{"compound": "In2AlGaSe4", "space_group": "P1, #1", "system": "biaxially strained by +0.8% in the (001) plane", "method": "DFT-PBEsol", "lattice constant a [Å]": 6.215, "lattice parameter b [Å]": 6.330, "cell length c [Å]": 6.819, "mass density [g/cm3]": 5.123, "mean distance to the closest neighbouring atom [Å]": 2.569, "shortest Ga nearest-neighbour distance [Å]": 2.425}